Computed values

Q: What does rev-vdW-DF2 give for GaLiSeS (No. 24)?
A: The E_form is -1.02 eV atom⁻¹.